B3LYP-D4/C-PCM with no outer waters run on aqueous [Rh(C3H4N2)(H2O)5]³⁺, octahedral, singlet, ligand bound by 1 ring N, protonated at ring N; ligand, in any protonation state: imidazole finished: Rh–N_ring bond distance = 1.993 angstrom, shortest Rh–O_w bond distance = 2.045 angstrom, maximum Rh–O(water) bond length = 2.098 angstrom